DFT results

When conduction electrons in tungstic oxide in P2₁2₁2₁ is calculated with r²SCAN+SOC, the Seebeck coefficient at 300 K (doping 1e+18 per cm³) is -559 μV/K, the Seebeck coefficient at 300 K (doping 1e+19 per cm³) is -365 μV/K, the Seebeck coefficient at 300 K (doping 1e+20 per cm³) is -188 μV/K and the Seebeck coefficient at 300 K (doping 1e+21 per cm³) is -43 μV/K.

When electrons in Y4Te3S4 in C2/m is calculated with HSE06+SOC, the Seebeck coefficient at 300 K (doping 1e+18 per cm³) is -518 μV/K, the Seebeck coefficient at 300 K (doping 1e+19 per cm³) is -327 μV/K, the Seebeck coefficient at 300 K (doping 1e+20 per cm³) is -185 μV/K and the Seebeck coefficient at 300 K (doping 1e+21 per cm³) is -61 μV/K.